Compound & Symmetry & System & Theory & Result \\
\hline
Pd2RhTh & P4/mmm & spin-orbit: if heavy & the bands' velocities (r2SCAN, with PBEsol's spin-orbit correction) & plasma energy in r2SCAN 4.31 eV \\
Hf3C2Te & P63/mmc & spin-orbit: if heavy & the bands' velocities (r2SCAN, with PBEsol's spin-orbit correction) & plasma energy in r2SCAN 3.06 eV \\
TiP-type AsHf & P6_3/mmc & spin-orbit: if heavy & the bands' velocities (r2SCAN, with PBEsol's spin-orbit correction) & plasma energy in r2SCAN 2.65 eV \\
Ir8Lu3MgSc4 & P4/mmm & - & DFT-r2SCAN & plasma energy in r2SCAN 4.64 eV; resistivity at 300 K of a square wire 8 nm wide in r2SCAN 15.5 μΩ cm; phonon-limited resistivity at 77 K by Ziman's formula in r2SCAN 0.49 μΩ cm; Drude lifetime of the electrons at 300 K 82.2 fs; rise of the phonon-limited resistivity with temperature at 300 K in r2SCAN 0.358 % per K; ratio of the highest to the lowest resistivity by direction in r2SCAN 1.10 \\
B8Mg3Sc & P6/mmm & - & DFT-r2SCAN & plasma energy in r2SCAN 4.52 eV; resistivity at 300 K of a square wire 8 nm wide in r2SCAN 26.7 μΩ cm; phonon-limited resistivity at 77 K by Ziman's formula in r2SCAN 0.20 μΩ cm; Drude lifetime of the electrons at 300 K in r2SCAN 25.8 fs; rise of the phonon-limited resistivity with temperature at 300 K 0.629 % per K; ratio of the highest to the lowest resistivity by direction in r2SCAN 1.36 \\
AgAuPd & I4_1/amd & spin-orbit: if heavy & the bands' velocities (r2SCAN, with PBEsol's spin-orbit correction) & plasma energy in r2SCAN 5.25 eV \\
Nd2ReC2 & Pnma & - & DFT-r2SCAN & plasma energy in r2SCAN 2.42 eV; resistivity at 300 K of a square wire 8 nm wide in r2SCAN 74.3 μΩ cm; phonon-limited resistivity at 77 K by Ziman's formula in r2SCAN 11.42 μΩ cm; Drude lifetime of the electrons at 300 K in r2SCAN 12.5 fs; rise of the phonon-limited resistivity with temperature at 300 K 0.378 % per K; ratio of the highest to the lowest resistivity by direction in r2SCAN 2.35 \\
AuPd2Sc & P4/mmm & spin-orbit: if heavy & the bands' velocities (r2SCAN, with PBEsol's spin-orbit correction) & plasma energy in r2SCAN 2.69 eV \\
LuCo2Si2 & P4/nmm & - & DFT-r2SCAN & plasma energy in r2SCAN 3.77 eV; resistivity at 300 K of a square wire 8 nm wide in r2SCAN 51.1 μΩ cm; phonon-limited resistivity at 77 K by Ziman's formula in r2SCAN 8.19 μΩ cm; Drude lifetime of the electrons at 300 K in r2SCAN 6.6 fs; rise of the phonon-limited resistivity with temperature at 300 K in r2SCAN 0.370 % per K; ratio of the highest to the lowest resistivity by direction 2.88 \\
C3N4Zr8 & C2/m & - & DFT-r2SCAN & plasma energy in r2SCAN 3.64 eV; resistivity at 300 K of a square wire 8 nm wide in r2SCAN 39.3 μΩ cm; phonon-limited resistivity at 77 K by Ziman's formula in r2SCAN 1.62 μΩ cm; Drude lifetime of the electrons at 300 K in r2SCAN 15.8 fs; rise of the phonon-limited resistivity with temperature at 300 K 0.468 % per K; ratio of the highest to the lowest resistivity by direction in r2SCAN 1.28 \\
O7Sc5 & C2/m & - & DFT-r2SCAN & plasma energy in r2SCAN 2.48 eV; resistivity at 300 K of a square wire 8 nm wide in r2SCAN 42.7 μΩ cm; phonon-limited resistivity at 77 K by Ziman's formula in r2SCAN 2.86 μΩ cm; Drude lifetime of the electrons at 300 K in r2SCAN 14.2 fs; rise of the phonon-limited resistivity with temperature at 300 K in r2SCAN 0.480 % per K; ratio of the highest to the lowest resistivity by direction in r2SCAN 6.27 \\
Na4AgAu & P4/mcc & spin-orbit: if heavy & the bands' velocities (r2SCAN, with PBEsol's spin-orbit correction) & plasma energy in r2SCAN 5.64 eV \\
Mg4NiPt & I422 & spin-orbit: if heavy & the bands' velocities (r2SCAN, with PBEsol's spin-orbit correction) & plasma energy in r2SCAN 3.85 eV \\
ErS2Sr & R-3m & - & DFT-r2SCAN & plasma energy in r2SCAN 4.69 eV; resistivity at 300 K of a square wire 8 nm wide in r2SCAN 39.7 μΩ cm; phonon-limited resistivity at 77 K by Ziman's formula in r2SCAN 3.32 μΩ cm; Drude lifetime of the electrons at 300 K in r2SCAN 10.9 fs; rise of the phonon-limited resistivity with temperature at 300 K in r2SCAN 0.364 % per K; ratio of the highest to the lowest resistivity by direction in r2SCAN 1.24 \\
Al2CaGe2Zn2 & P-3m1 & - & DFT-r2SCAN & plasma energy in r2SCAN 3.14 eV; resistivity at 300 K of a square wire 8 nm wide in r2SCAN 44.3 μΩ cm; phonon-limited resistivity at 77 K by Ziman's formula in r2SCAN 7.05 μΩ cm; Drude lifetime of the electrons at 300 K in r2SCAN 13.3 fs; rise of the phonon-limited resistivity with temperature at 300 K in r2SCAN 0.353 % per K; ratio of the highest to the lowest resistivity by direction 808.02 \\
B4C3ScZr4 & P-3m1 & - & DFT-r2SCAN & plasma energy in r2SCAN 3.14 eV; resistivity at 300 K of a square wire 8 nm wide in r2SCAN 48.6 μΩ cm; phonon-limited resistivity at 77 K by Ziman's formula in r2SCAN 0.93 μΩ cm; Drude lifetime of the electrons at 300 K in r2SCAN 23.6 fs; rise of the phonon-limited resistivity with temperature at 300 K 0.512 % per K; ratio of the highest to the lowest resistivity by direction in r2SCAN 1.32 \\